Computed values

| Compound | Space group | System | Functional | Remark | Isotropic hyperfine interaction with the ²⁹Si nucleus [MHz] | Anisotropic HF interaction constant b for ²⁹Si (defined by A∥ = a + 2b) [MHz] |
|---|---|---|---|---|---|---|
| 3C-silicon carbide | - | Si self-interstitial (Si_i), 3C polytype, charge +2, spin 1, about C3v symmetry, nucleus: Si with 4 C at 1.81 to 2.00 Å and 1 Si at 2.40 Å, 2.4 Å from the atom with the most spin, mean of 3 alike | DD-PBE0 on HSE06 geometries | the ground state is unsure; the cell is far too small for this state; the isotropic part lacks core polarization | -3.94 | -1.75 |
| diamond cubic Si | Fd-3m | Au on Si's site next to Bi on Si's site, charge -1, spin 1/2, about C1 symmetry, nucleus: Si with 4 Si at 2.36 to 2.37 Å, 3.81 Å from the atom with the most spin, mean of 2 alike | DD-PBE0 on HSE06 geometries | the isotropic part lacks core polarization | -24.9 | -3.79 |
| zincblende SiGe | #216 | Ga–Ga defect pair (Ga_Si–Ga_Si), an ordered alloy, charge -1, spin 1/2, about C2v symmetry, nucleus: Si with 4 Ge at 2.39 to 2.41 Å, 6.1 Å from the atom with the most spin, mean of 4 alike | r2SCAN on HSE06 geometries | the cell is far too small for this state; the isotropic part lacks core polarization | -2.56 | -1.50 |
| monoclinic ZrO2 | P21/c | Si on Zr's site next to Si on Zr's site, charge +1, spin 1/2, about C1 symmetry, nucleus: Si with 6 O at 1.77 to 1.90 Å, part of the defect, 5.01 Å from the atom with the most spin | DFT-HSE06 | the isotropic part lacks core polarization | -0.21 | -0.23 |
| β-silicon nitride | #176 | Tc substituting for Si (Tc_Si), charge +2, spin 1/2, about Cs symmetry, nucleus: Si with 4 N at 1.71 to 1.78 Å, 3.02 Å from the atom with the most spin, mean of 2 alike | DD-PBE0 on HSE06 geometries | the isotropic part lacks core polarization | -16.3 | -2.09 |
| α-quartz silica | #154 | Sn–S defect pair (Sn_Si–S_O), charge +1, spin 1/2, about C1 symmetry, nucleus: Si with 3 O at 1.58 to 1.59 Å and 1 S at 2.17 Å, 2.17 Å from the atom with the most spin | DD-PBE0 on HSE06 geometries | the isotropic part lacks core polarization | 21.6 | 0.54 |
| wurtzite AlN | P63mc | Ge on Al's site next to Si on Al's site, charge -1, spin 1/2, about Cs symmetry, nucleus: Si with 4 N at 1.68 to 1.81 Å, part of the defect, 3.47 Å from the atom with the most spin | DD-PBE0 on HSE06 geometries | this charge is never the stable one; the isotropic part lacks core polarization | 0.74 | -1.16 |
| zircon (ZrSiO4) | - | Y substituting for Zr (Y_Zr), charge 0, spin 1/2, about C1 symmetry, nucleus: Si with 4 O at 1.61 to 1.66 Å, 2.93 Å from the atom with the most spin | DD-PBE0 on HSE06 geometries | the defect's images may have set the spin's place; the isotropic part lacks core polarization | 12.8 | -0.55 |
| hafnon (hafnium silicate) | - | F–B defect pair (F_O–B_Si), charge +1, spin 1/2, about Cs symmetry, nucleus: Si with 4 O at 1.62 to 1.63 Å, 3.2 Å from the atom with the most spin | PBEsol on HSE06 geometries | the isotropic part lacks core polarization | 2.62 | -0.22 |
| sinoite (disilicon dinitride oxide) | - | N–F defect pair (N_O–F_O), charge +1, spin 1/2, about Cs symmetry, nucleus: Si with 4 N at 1.70 to 1.74 Å, 1.7 Å from the atom with the most spin, mean of 2 alike | DFT-HSE06 | the isotropic part lacks core polarization | 32.6 | -0.93 |
| alpha-alumina | #167 | Si–C defect pair (Si_Al–C_O), charge 0, spin 1/2, about C1 symmetry, nucleus: Si with 5 O at 1.79 to 1.99 Å and 1 C at 1.80 Å, part of the defect, 1.8 Å from the atom with the most spin | PBEsol on HSE06 geometries | the isotropic part lacks core polarization | 41.4 | -1.69 |